* GeSi5C5Sn (P3m1): BLYP average DOS within approximately ±0.4 eV of the Fermi level 0.118 states/eV per atom
* Ag2CdSiSSe3 (Cm): r2SCAN (remark: without LO-TO splitting) top zone-centre optical mode 471 1/cm
* Fr5HBr4 (I4/m): PBEsol ε_∞ (isotropic average) 2.883, orientationally averaged refractive index in the long-wavelength limit 1.698, Δn (n_e − n_o) -0.005
* Y2PtCu (Fm-3m): mBEEF formation enthalpy -0.84 eV/atom
* Hf2CrN3 (Immm): PET-OMat-S (machine-learned potential) formation enthalpy -1.33 eV/atom
* ordered HgSe0.25Te0.75 (R-3m): OFR2 (remark: doubtful: it includes the strain energy of another functional's geometry) formation enthalpy -0.07 eV/atom
* Rb2MgCdF6 (Fm-3m), +1.5% biaxial strain in the (001) plane: PBEsol lowest q = 0 optical phonon frequency ν_opt (minus sign if imaginary) 64.48 1/cm, ε_∞ (isotropic average) 2.337, orientationally averaged refractive index in the long-wavelength limit 1.529, Δn (n_e − n_o) -0.002
* SrAsH (R3m), cell parameters taken from SrPH: HSE06 calculated energy band gap 1.16 eV
* MgRu2Al3 (P4/mmm): SCAN average DOS within approximately ±0.2 eV of the Fermi level 0.213 states/eV per atom
* Ga4CO4 (I-4), +1% uniaxial strain along [110]: PBEsol (remark: without LO-TO splitting) top zone-centre optical mode 754 1/cm
* Ba2In2O5 (barium indate) (I-42m): HLE16 orientationally averaged effective hole mass (harmonic average) 2.561 m_e
* Ca2Zn3Se4Te (Imm2): r2SCAN average electron effective mass 0.20 m_e